DFT results

crystal, space group, case, theory, remark, result
Rb2SCl4Br2, I4/mmm, -, DFT-r2SCAN, -, hole effective mass mh* harmonically averaged over directions 1.484 m0; arithmetic mean of the Voigt and Reuss shear moduli 8.60 GPa; Young's modulus E in the Hill approximation 21.70 GPa; elastic modulus C11 27.38 GPa; elastic modulus C12 6.83 GPa
TlAgNa₂F₆, "R3, No. 146", -, DFT-PBEsol, doubtful, hole effective mass mh* harmonically averaged over directions 5.225 m0
CsMg3ZnPAs2, Pmm2, "-1.5% biaxial strain in the (010) plane, other dimensions held", r2SCAN+rVV10, -, hole effective mass mh* harmonically averaged over directions 0.430 m0; median ħω of optical transitions 4.436 eV
AuNa₂K₃O₂Te, "P4̄m2, No. 115", -2% biaxial strain in the (001) plane, HLE17, -, hole effective mass mh* harmonically averaged over directions 1.290 m0
C₁₈H₄F₄N₄S₄, "P1̄, No. 2", -, r2SCAN+rVV10, -, hole effective mass mh* harmonically averaged over directions 2.411 m0
C16H12N2O8PtS4, P-1, -, DFT (LDA), doubtful, hole effective mass mh* harmonically averaged over directions 8.842 m0
AlGa₂PSe₃, "Cm, No. 8", on the lattice of Ga2AlAsSe3, DFT-PBEsol, -, hole effective mass mh* harmonically averaged over directions 0.825 m0
C6H8O4, P1, at 3 GPa, r2SCAN+D3(BJ), doubtful: the cell's symmetry or starting geometry may have kept it from a lower structure, hole effective mass mh* harmonically averaged over directions 4.104 m0